DFT results

a 5-atom W cluster on monolayer MoS2, lowest form found, unreacted with the surface | rev-vdW-DF2 (remark: the same calculation in r2SCAN+rVV10 missed its lab check; rests on an intact structure that is metastable against reacting with the surface) | E_b/n relative to isolated adatoms (positive = attractive): 3.19 eV | dissociation energy for loss of one atom as an isolated adatom: 3.92 eV | formation energy per atom relative to the bulk metal: 3.24 eV | average energy per atom needed to remove all atoms of the cluster from the surface to vacuum as free atoms: 5.49 eV
bixbyite In₂O₃, Hf–O defect pair (Hf_In–Oᵢ), q = +1, 6-fold coordinated In site, host In–O bond lengths 2.13–2.23 Å | r²SCAN | In Bader charge (one atom, 3.0 Å from the defect center): 1.94 e | O Bader charge (one atom, 3.1 Å from the defect center): -1.32 e | In Bader charge (one atom, 3.2 Å from the defect center): 1.95 e | In Bader charge (one atom, 3.4 Å from the defect center): 1.94 e | O Bader charge (one atom, 3.5 Å from the defect center): -1.28 e | ⟨q_Bader⟩ over 2 O atoms at 3.6 Å from the defect centre: -1.27 e
N_O in amorphous In-Zn oxide (In:Zn = 1:1), charge 0, with N bonded to Zn at 1.99 Å, Zn at 2.01 Å, In at 2.09 Å, In at 2.24 Å | r²SCAN (remark: a learned potential made the glass) | Bader effective charge of that N: -1.19 e
gas-phase reaction AlCl(OiPr)2 → AlCl(OiPr) + OiPr | PBE0-D3(BJ) | reactant Al-O distance to the leaving group: 1.674 Å | Σ(Wiberg-Mayer bond orders) to the leaving ligand: 0.80 | inverse compliance constant of the breaking bond: 416 N/m | net charge on the dissociating ligand in the undissociated reactant from Bader analysis: -0.83 e | vertical electronic dissociation energy (unrelaxed fragments): 472 kJ/mol
HfSi (space group No. 62), off-stoichiometric, +0.2 at.% Si | RPBE + transition-state theory with r²SCAN vibrations (remark: the same calculation in r2SCAN missed its lab check on diffusion in compounds; a lower path may exist) | diffusion activation energy Q in the c direction at 300 °C for net transport of entire formula units (not tracer diffusion): 4.45 eV | lg(D_∥c/(cm²/s)) for net, non-tracer transport of complete formula units, T = 100 °C: -61.4 | lg(D_∥c/(cm²/s)) for net, non-tracer transport of complete formula units, T = 300 °C: -40.6 | lg(D_∥c/(cm²/s)) for net, non-tracer transport of complete formula units, T = 400 °C: -34.8
MnP-type NiSi (space group No. 62), Ag substitutional on Ni (Ag_Ni) | GGA-PBEsol (remark: not checked against measurements) | hydrostatic strain-induced shift in formation energy at ΔV/V = -1.5%: 152 meV | hydrostatic strain-induced shift in formation energy at ΔV/V = +1.5%: -147 meV | ΔE_f at -2% biaxial strain in the (001) plane: 246 meV | ΔE_f at +2% biaxial strain in the (001) plane: -224 meV | ΔE_f at -1% strain under uniaxial stress along [100]: 37 meV | ΔE_f at +1% strain under uniaxial stress along [100]: -36 meV
bare tungsten(110), reaction Mo(CO)6 → Mo(CO)5* + CO* at a full inhibitor layer of acetic acid (bound by AcOH → C2H3O2* + ½ H2; 7.4 per nm²), simulation cell cross-section 1.48 nm² | optB88-vdW//r²SCAN+rVV10 (remark: not checked against measurements; a structure isn't fully relaxed; from a constrained structure, not a true saddle; the inhibitors move aside, over an unknown barrier) | apparent activation energy relative to the separated reactants: 5.85 eV | activation barrier relative to the adsorbed state: 6.33 eV | increase in TS energy caused by the inhibitor, relative to the uninhibited surface, each at its best site: 10.35 eV
Ni(Me-amd)2 adsorbed on Al/Ni-terminated NiAl(110) precovered with 21.9 Ni per nm², 1.64 nm² cell, Me-amd: N,N'-dimethylacetamidinate | rev-vdW-DF2 (remark: this method missed its lab check on clean surfaces; the surface itself rearranges; the program warned about an electronic state) | binding energy to the surface (negative if bound): -3.87 eV
Co substituting for Ir at the Σ5 (310)[001] symmetric tilt grain boundary in IrAl with the CsCl structure, 0.85 nm² per solute atom | GGA-PBEsol (remark: not checked against measurements) | free-surface minus interface segregation energy per solute atom (Rice-Wang, negative = embrittling), with the most stable site on either fracture surface: 0.18 eV
CHCHC(CC)CHCHCC/Ru(0001) | r²SCAN+rVV10//rev-vdW-DF2 (remark: the same calculation in rev-vdW-DF2 missed its lab check) | E_f (vs. CH₄(g), H₂(g)): 10.61 eV
(100)-oriented MgO with a clean surface, reaction Mg* + Htfac(g) → Mg(tfac)* + H* (on O) (tfac = trifluoroacetylacetonate) at a top Mg atom (originally bonded to 5 O), 1.41 nm^2 surface supercell | r²SCAN+rVV10 (remark: not checked against measurements) | ligand uptake energy (negative = exothermic): -1.79 eV
free-standing ZrO₂ slab (parent phase: monoclinic P21/c, orientation: (100), cation layers: 6), 1 × (2 N replacing 3 O) per surface in a 28 Å² cell | r²SCAN+rVV10 (remark: the same calculation in HSE06 missed its lab check; the k-mesh can miss a band edge) | mean bulk-based ionization potential (IP) of the top and bottom surfaces: 5.92 eV
hydroxylated anatase TiO₂ (001) surface, terminal OH density 4.7 nm⁻², following replacement of 3.1 OH nm⁻² by Cl, reaction OH(surface) + 1/2 Cl2(g) → Cl(surface) + 1/2 O2(g) + 1/2 H2(g), 1.28 nm^2 surface supercell | rev-vdW-DF2//r²SCAN+rVV10 (remark: not checked against measurements) | cumulative average reaction energy up to this coverage, starting from zero: 1.54 eV
gas-phase reaction AsH2(OiPr) → AsH2(OH) + propene | ωB97M-V//PBE0-D3(BJ) (remark: not checked against measurements) | reaction enthalpy change, ΔH_rxn (298 K): 68.6 kJ/mol | G(products) − G(reactants) at 298 K and 1 bar: 18 kJ/mol | G(products) − G(reactants) at 500 K and 1 bar: -17 kJ/mol | G(products) − G(reactants) at 700 K and 1 bar: -51 kJ/mol
polar Pca2₁ phase of Hf₀.₅Zr₀.₅O₂ with 6.25 cat.% Ti, (111) film, in-plane biaxial strain -1%, a single quasi-random Hf₁₅Zr₁₅Ti₂O₆₄ configuration, best (lowest) unconstrained path found for reversing P in 32 f.u. | r²SCAN (remark: not checked against measurements) | ferroelectric switching energy barrier: 38.0 meV per formula unit
the gas-phase reaction MoHF3 → MoF2 + HF | CCSD(T)//PBE0-D3(BJ) (remark: not checked against measurements) | reaction enthalpy change, ΔH_rxn (298 K): 198.3 kJ/mol
gas-phase reaction AlH2(EtCp) → AlH2(CH3) + cyclo[C(CH2)CHCHCHCH] | PBE0-D3(BJ) (remark: the same calculation in ωB97M-V missed its lab check on main-group barriers; a bond opens before this saddle, over an unknown barrier) | Eyring activation enthalpy at 298 K (single step): 200.1 kJ/mol | Eyring activation entropy at 298 K and 1 bar (single step): -9 J/(mol K)
ZrO₂, tetragonal, S.G. P42/nmc, cation sites 3.12% Lu and 3.12% Nb, fully relaxed Zr₃₀LuNbO₆₄ supercell, one special quasi-random structure | r²SCAN (remark: not checked against measurements) | mean electronic dielectric constant: 5.08
gaseous Mo(NMe2)3, name: tris(dimethylamido)molybdenum | B2GP-PLYP-D3(BJ)//ωB97X-D3(BJ) (remark: not checked against measurements; spin-contaminated; an electronic state is unsure) | electron affinity (vertical): -0.16 eV | electron affinity E(optimized neutral) − E(optimized anion): -0.08 eV | VDE of the anion: -0.08 eV
α-cristobalite SiO₂(101) slab bearing 4.9 chlorine atoms per square nanometer, recoil ejection of Cl from the surface, single trajectory, topmost Cl bonded to 1 surface Si atom and given 5.918 eV of kinetic energy along the outward normal, 1.63 nm² supercell, T = 0 K | r²SCAN molecular dynamics | out-of-plane kinetic energy of the chlorine atom at 9.56 fs: 4.67 eV | out-of-plane kinetic energy of the chlorine atom at 21.3 fs: 2.91 eV | out-of-plane kinetic energy of the chlorine atom at 36.59 fs: 1.51 eV | out-of-plane kinetic energy of the chlorine atom at 54.59 fs: 0.84 eV | out-of-plane kinetic energy of the chlorine atom at 84.59 fs: 0.41 eV
B20 CoSi (space group P213), P on Co's site | GGA-PBEsol (remark: not checked against measurements) | defect relaxation volume: 7.4 Å^3 | biaxial strain coefficient of the defect formation energy ((001) plane, tensile positive), lowest value over all orientations: -213 meV/% | max. slope of formation energy vs. (001) in-plane biaxial tensile strain across orientational variants of the defect: -82 meV/% | rate of change of the formation energy with uniaxial-stress tensile strain along [100], lowest value over orientations: -88 meV/% | maximum ∂E_form/∂ε over orientations, uniaxial tension along [100] with lateral relaxation: 6 meV/%
Si₀.₅Ge₀.₅(100)-2×1 capped with one H per dimer atom, etch step (*Ge)2(*SiH)GeH + HF(g) + H2O(g) → (*Ge)2(*SiH)GeF + H2(g) + H2O(g) (HF replacing H, with H2O as the proton's relay), 1.22 nm^2 surface supercell | transition-state theory on HSE06-D3(BJ)//r²SCAN+rVV10 (remark: r2SCAN+rVV10 missed its lab check on barriers; one random arrangement of the alloy) | base-10 logarithm of the forward rate constant in s⁻¹ at 25 °C, with the adsorbed state as the initial state: -13.0 | base-10 logarithm of the forward rate constant in s⁻¹ at 250 °C, with the adsorbed state as the initial state: -2.0 | base-10 logarithm of the forward rate constant in s⁻¹ at 600 °C, with the adsorbed state as the initial state: 3.8
host Si-O bond close to the interface of an amorphous SiO₂ film on amorphous InGaZnO₄, 0.1 Å into the amorphous InGaZnO4 from interface 2, total charge 0, reaction: Si-O + HF → Si-F + H-O | r²SCAN + transition-state theory with a kT/h prefactor (remark: one path at one site in one model; may include a change elsewhere in the stack; not checked against measurements) | log₁₀ of the forward reaction rate (s⁻¹) including zero-point energy at 125 °C: -5.4 | log₁₀ of the forward reaction rate (s⁻¹) including zero-point energy at 400 °C: 2.3 | log10(k_rev/s⁻¹) with zero-point energy correction at 125 °C: -1.9 | log10(k_rev/s⁻¹) with zero-point energy correction at 400 °C: 4.4
bilayer of MoSSe (S-Mo-Se from the bottom) on MoSSe (Se-Mo-S from the bottom) in AbA CbC stacking, stacking notation starts at the bottom, capitals mark anions | optB86b-vdW (remark: not checked against measurements; sensitive to the choice of valence shells) | energy difference ΔE with respect to the AbA BaB stacking order: 8.11 meV per unit cell | vertical distance between the nearest atomic planes of adjacent layers: 3.033 Å